Calculations on the (11-20) surface of PbSiGe2 (space group P3m1) (4.2 Å film) with DFT (PBEsol) yield a mean distance to the nearest neighbour of 2.440 Å, a distance between the film's outermost nuclei of 2.803 Å and a shortest distance between two atoms of 2.351 Å.
Calculations on the (100) In3Ga2PAs4 surface (space group Imm2) (6.3 Å slab) with DFT (PBE) yield a mean distance to the nearest neighbour of 2.550 Å, a distance between the film's outermost nuclei of 4.884 Å and a shortest distance between two atoms of 2.388 Å.
Calculations on the (0001) surface of CO2 (space group P3121) (7.7 Å film) with DFT (PBEsol) yield a mean distance to the nearest neighbour of 1.332 Å, a distance between the film's outermost nuclei of 7.593 Å and a shortest distance between two atoms of 1.184 Å.
With DFT (PBEsol), we obtain for the (111) surface of antifluorite Li2S (space group Fm-3m) (16.4 Å film) a mean distance to the nearest neighbour of 2.449 Å.
With DFT (PBEsol), we obtain for the (110) FeNiB surface (space group Fmmm) (3.6 Å slab) a mean distance to the nearest neighbour of 1.968 Å, a distance between the film's outermost nuclei of 2.557 Å and a shortest distance between two atoms of 1.831 Å.
Calculations on a two-dimensional crystal of ZrSSe (space group Cm) (1-layer-thick film) with rVV10 yield a mean distance to the nearest neighbour of 2.624 Å, a height between the outermost atoms of 3.243 Å, a lattice constant a of 6.515 Å and a lattice constant b of 7.538 Å.
Calculations on the (111) surface of α′-Ag3In (space group Pm-3m) (12.2 Å film) with DFT (PBE) yield a mean distance to the nearest neighbour of 2.973 Å, a distance between the film's outermost nuclei of 10.29 Å and a shortest distance between two atoms of 2.960 Å.
With DFT (PBE), we obtain for the (11-20) hcp rhodium surface (8.2 Å slab) a mean distance to the nearest neighbour of 2.592 Å, a distance between the film's outermost nuclei of 6.527 Å and a shortest distance between two atoms of 2.571 Å.
With DFT (PBEsol), we obtain for the (0001) hcp nickel surface (10.0 Å slab) a mean distance to the nearest neighbour of 2.432 Å, a distance between the film's outermost nuclei of 7.974 Å and a shortest distance between two atoms of 2.429 Å.
With DFT (PBEsol), we obtain for a thin (10-10)-oriented layer of Hf (hafnium) (thickness ~11 Å, Ti replacing the outermost Hf atoms) a mean distance to the nearest neighbour of 2.985 Å, a height between the outermost atoms of 8.543 Å and a distance from a replaced site to the nearest atom of the rest of the film of 2.909 Å.
With DFT (PBE), we obtain for the (10-10) surface of Mg5ZnO6 (space group P31m) (9.9 Å film) a mean distance to the nearest neighbour of 1.950 Å, a distance between the film's outermost nuclei of 8.301 Å and a shortest distance between two atoms of 1.904 Å.
Calculations on a two-dimensional crystal of 1T-platinum diselenide (2-layer) with r²SCAN+D3(BJ) yield a mean distance to the nearest neighbour of 2.508 Å, a height between the outermost atoms of 8.024 Å and a mean spacing of the layers of 5.389 Å.